DFT results

* tetragonal MoGa (I41/amd): r2SCAN density of states within about 0.4 eV of the Fermi level 0.652 states/eV per atom